monoclinic MnTcCl6 (C2, monoclinic); r2SCAN+U+rVV10; enthalpy of formation: -1.24 eV atom⁻¹